Simulation summary

When a (010)-oriented SnSi3C surface (Imm2) (thickness t = 7.5 Å) is calculated with PET-MAD-S 1.6 (machine-learned potential), the E_surf is 1.56 J/m^2.
We ran r2SCAN on the neutral F self-interstitial in SrMoF6 (P312) (calculated in a cell of 24 atoms) (remark: doubtful: the result may have an error that comes from the set-up or the analysis) and found that its maximum change in position of a host atom is 2.078 angstrom.
We ran HSE06 on a (101)-oriented TaSn2 surface (I4/mcm) (thickness t = 8.6 Å) and found that its electron work function is 4.33 eV.
When a neutral O vacancy in Ba4NiO6 (R-3c) (44-atom cell, from the pure elements) is calculated with r2SCAN, the E_f is 1.68 eV.